Simulation summary

r2SCAN-D4//ωB97X-D3(BJ) gives dissociative electron attachment to gas-phase SiH(OSiH3) yielding H⁻ and Si(OSiH3) (remark: not checked against measurements) a thermochemical threshold at 0 K of 2.33 eV.

ωB97M-V//ωB97X-D3(BJ) gives the gas-phase dissociative electron attachment e⁻ + ZnH(OSiMe3) → Zn(OSiMe3)⁻ + H (remark: not checked against measurements) a thermochemical threshold at 0 K of 1.56 eV.